At the r2SCAN meta-GGA level, BiSbGeO5 [Cm] shows an average bond length from Bi to its 6 closest atoms of 2.390 angstrom and an average bond length from Sb to its 6 closest atoms of 2.331 angstrom.
According to r2SCAN meta-GGA, monoclinic BaBiO3 [C2/m] has an average bond length from Bi to its 6 closest atoms of 2.216 angstrom.
At the r2SCAN meta-GGA level, Au3SnBiSb [Cmcm] shows an average bond length from Bi to its 6 closest atoms of 2.907 angstrom.
At the GGA-PBEsol level, Bi3Sb5P6Se2 [Cm] shows an average bond length from Bi to its 6 closest atoms of 2.920 angstrom and an average bond length from Sb to its 6 closest atoms of 2.911 angstrom.
At the r2SCAN+D3(BJ) level, BiSb3S2Se4 [Pm] shows an average bond length from Bi to its 6 closest atoms of 2.885 angstrom and an average bond length from Sb to its 6 closest atoms of 2.866 angstrom.
At the r2SCAN meta-GGA level, Sc8BiSb3S4 [Fmm2] shows an average bond length from Bi to its 6 closest atoms of 2.940 angstrom.
According to r2SCAN meta-GGA, Sc3Bi2Te [C2/c] has an average bond length from Bi to its 6 closest atoms of 2.981 angstrom.
At the r2SCAN meta-GGA level, YBi2ScO6 [P1] shows an average bond length from Bi to its 6 closest atoms of 2.403 angstrom.
According to r2SCAN meta-GGA, Bi2TaNbO8 [P2] has an average bond length from Bi to its 6 closest atoms of 2.379 angstrom.
According to r2SCAN+rVV10, Ge2Bi3SbSe8 [Pm] has an average bond length from Bi to its 6 closest atoms of 2.954 angstrom and an average bond length from Sb to its 6 closest atoms of 2.901 angstrom.
According to r2SCAN meta-GGA, InBi3S2SeTe3 [Imm2] has an average bond length from Bi to its 6 closest atoms of 3.141 angstrom.